{"formula": "Na3PuTi2S6", "sg": "C2/m", "xc": "r2SCAN", "density of states at the Fermi energy including spin-orbit interaction [per eV per atom]": 0.11}
{"formula": "Ba2SrPt9", "sg": "R-3m", "xc": "r2SCAN", "density of states at the Fermi energy including spin-orbit interaction [per eV per atom]": 0.58}
{"formula": "TaCoIrZn", "sg": "F-43m", "xc": "r2SCAN", "density of states at the Fermi energy including spin-orbit interaction [per eV per atom]": 0.31, "cohesion energy calculated with SO coupling [eV/atom]": 5.45}
{"formula": "CaIr2Ge2", "sg": "I4/mmm", "xc": "r2SCAN", "density of states at the Fermi energy including spin-orbit interaction [per eV per atom]": 0.25}
{"formula": "Rh2Pt9Cu", "sg": "P4/mmm", "xc": "r2SCAN", "density of states at the Fermi energy including spin-orbit interaction [per eV per atom]": 1.38, "cohesion energy calculated with SO coupling [eV/atom]": 5.12}
{"formula": "VRh2Ir", "sg": "Amm2", "xc": "r2SCAN", "density of states at the Fermi energy including spin-orbit interaction [per eV per atom]": 0.49, "cohesion energy calculated with SO coupling [eV/atom]": 5.86}
{"formula": "HfPd2Ga2", "sg": "Pmmn", "xc": "r2SCAN", "density of states at the Fermi energy including spin-orbit interaction [per eV per atom]": 0.42}
{"formula": "Ho2BiO2", "sg": "I4/mmm", "xc": "r2SCAN", "density of states at the Fermi energy including spin-orbit interaction [per eV per atom]": 0.10}